DFT results

At the SCAN level, W2PtCo2Si4 in #156 shows a mean density of states in a window of roughly ±0.2 eV centred on EF of 0.503 states/eV per atom.

According to LAK, HfTiC in #129 has a mean density of states in a window of roughly ±0.2 eV centred on EF of 0.516 states/eV per atom.

According to r2SCAN+D3(BJ)+SOC, Nb4W5 in #139 (uniaxial strain ε = +3.6% along [110]) has a mean density of states in a window of roughly ±0.2 eV centred on EF of 0.557 states/eV per atom, a strain energy per atom of 14.04 meV per atom and a longitudinal stress in uniaxial tension (+) or compression (−) of 7.973 GPa.

At the MVS level, BaAuSn3 in #107 (-1% (001) biaxial strain) shows a mean density of states in a window of roughly ±0.2 eV centred on EF of 0.195 states/eV per atom.

At the MGGAC level, Ti4RuCu3 in #25 shows a mean density of states in a window of roughly ±0.2 eV centred on EF of 0.732 states/eV per atom.

At the SG4 level, NiCo2Ge2 in P4/mbm (at 20 GPa) shows a mean density of states in a window of roughly ±0.2 eV centred on EF of 0.636 states/eV per atom.

At the r2SCAN-L level, CoB in Pnma (+1.5% shear strain between [100] and [010]) (remark: doubtful: the average over energy may be far from the value at the Fermi level itself, and can even change the other way) shows a mean density of states in a window of roughly ±0.2 eV centred on EF of 0.216 states/eV per atom.

At the r2SCAN+rVV10 level, copper monoxide in #64 shows a mean density of states in a window of roughly ±0.2 eV centred on EF of 0.643 states/eV per atom.